Formula & Case & Method & Remark & Integrated s spin density within the atom's PAW sphere [electrons] & l = 1 projected spin population in the atom's PAW augmentation sphere [electrons] \\
\hline
a-InGaZnO$_{4}$ (cooling rate 270 K/ps) & O atom (neighbours Zn at 1.96 Å (which has 4 O), Zn at 1.98 Å (5 O), In at 2.08 Å (4 O), Zn at 2.13 Å (4 O); 3.28 Å from the defect) at an O vacancy (charge +1; the missing O was bonded to 2 In and 1 Ga; nearest metals In at 1.1 Å, In at 2.4 Å, Ga at 2.9 Å, Ga at 3.3 Å and Zn at 3.7 Å) & r²SCAN & a learned potential made the glass; the structure isn't a minimum in HSE06; this form is never the stable one in HSE06 & 0.006 & 0.068 \\